DFT results

With LAK on r2SCAN geometries, we obtain for an O atom (bonded to 1 In, 1 Ga and 2 Zn; 3.56 Å from the defect) at an O vacancy holding one H (charge -1; as H on metal; the missing O was bonded to 3 In; nearest metals In at 1.9 Å, In at 2.0 Å, In at 2.2 Å, Zn at 3.0 Å and In at 3.1 Å) in amorphous InGaZnO4 (remark: such values missed their lab check; a learned potential made the glass; it may ionize in a larger cell; metals trap two of the electrons, and in HSE06 such forms are almost never as stable as charge +1; the sign means little, as η is near 1) a C_Q(¹⁷O) of 1.11 MHz.

With ωB97M-V//ωB97X-D3(BJ), we obtain for the gas-phase dissociation AlMe(NEtMe) → Al(NEtMe) + CH3 (remark: not checked against measurements) a bond dissociation energy D_0 of 1.53 eV.

With RPBE//r2SCAN+rVV10, we obtain for the etch step *Mg + *OH + HCl(g) → *Mg-Cl + H2O(g) (HCl turning OH into H2O) on hydroxylated MgO(111), with 13.1 bridging OH per nm² (0.91 nm² cell) (remark: not checked against measurements; a barrierless path may exist; a higher saddle may lie on the way; the saddle covers only a later part of the step; the saddle may be that of another motion) a ΔE‡ relative to the initial state of the path of 0.34 eV, a transition state energy ETS referenced to the free reactants of -0.31 eV and an overall reaction barrier, taken as the greatest climb from any state to a later one on the energy profile including desorption of 0.40 eV.

Calculations on gaseous CH3CH(CH3)CH(CH3)CH3 (N2 bath gas at 100 Pa, reactant at 10 Pa) with unimolecular rate theory on PBE0-D3(BJ) (remark: the same calculation in ωB97M-V missed its lab check on main-group rates; faster routes may be missing) yield a log10 of an upper bound on the summed rates of all one-step unimolecular decomposition channels in s⁻¹ at 100 °C of -24.7, a log10 of an upper bound on the summed rates of all one-step unimolecular decomposition channels in s⁻¹ at 200 °C of -15.1, a log10 of an upper bound on the summed rates of all one-step unimolecular decomposition channels in s⁻¹ at 300 °C of -8.8, a log10 of an upper bound on the summed rates of all one-step unimolecular decomposition channels in s⁻¹ at 400 °C of -4.4 and a temperature for an upper-limit total one-step unimolecular decomposition rate of 0.01 s⁻¹ of 475 °C.

Calculations on As on Si's site next to interstitial C in diamond cubic Si (Fd-3m) (charge 0, spin 1/2, about Cs symmetry, nucleus: Si with 4 Si at 2.32 to 2.36 Å, 3.32 Å from the atom with the most spin, mean of 2 alike) with r2SCAN on HSE06 geometries (remark: sensitive to the k-mesh) yield a Voronoi spin population of the atom of 0.035 electrons.

With r2SCAN, we obtain for an oxygen vacancy defect in ferroelectric orthorhombic HfO2 (lowest-energy structure taken separately for each charge) (remark: not checked against measurements) an algebraically smallest eigenvalue of Pij, the elastic dipole tensor, in the +2 charge state with EF at the valence-band edge (positive if the crystal expands) of -5.9 eV, an intermediate principal component of the defect elastic dipole in charge state +2, Fermi energy at the valence-band maximum, positive for a defect that expands the host of 0.6 eV and a largest eigenvalue of the defect force-dipole tensor at charge +2, with the Fermi level at the valence band edge (positive when the defect expands the lattice) of 8.0 eV.

Calculations on the gas-phase abstraction reaction of H atoms with TaI5 to give TaI4 and HI with ωB97M-V//ωB97X-D3(BJ) yield an Eckart tunneling correction factor for the highest transition state at 100 °C of 1.1, an Eckart tunneling correction factor for the highest transition state at 200 °C of 1, an Eckart tunneling correction factor for the highest transition state at 300 °C of 1 and an Eckart tunneling correction factor for the highest transition state at 400 °C of 1.

With rev-vdW-DF2, we obtain for NH on N-terminated ε-TaN(10-11) a shortest N–Ta bond length between adsorbate and surface of 2.10 angstrom and an adsorbate N–H bond length of 1.03 angstrom.